Calculated properties

crystal  symmetry  theory  length of lattice vector a [Å]  unit-cell edge length c [Å]  density [g/cm^3]  ⟨d_NN⟩ [Å]  d_min(Te–first shell) [Å]  maximum distance from Te to its first-shell neighbors [Å]
SmSbTe  P4/nmm  PBEsol  4.319  9.108  7.813  3.108  3.135  3.241